With PBEsol, we obtain for a wurtzite CdTe(10-10) slab (11.9 Å film) a surface formation energy of 0.24 J m-2.
Calculations on a strontium atom occupying a barium lattice site (Sr_{Ba}) in cubic ZrBaO₃ (space group Pm-3m) (1 in 8) with RPBE (remark: doubtful: it includes the strain energy of another functional's geometry) yield an energy of substitution of 0.17 eV.